[LDA] cubic ordered GaP0.875As0.125 [F-43m]: calculated widest DOS gap near the Fermi level E_F = 1.195 eV, calculated occupied-unoccupied gap = 1.195 eV